crystal  space group  functional  remark  energy of mixing from PaO2 and PaS2 in the Fm-3m structure [meV/atom]
Pa4S7O  P-43m  PBEsol  doubtful: the cell and its end members may not have kept one structure  140.1
Pa2SO3  Pn-3m, #224  MACE-MPA-0 (machine-learned potential)  doubtful: the cell and its end members may not have kept one structure  371.7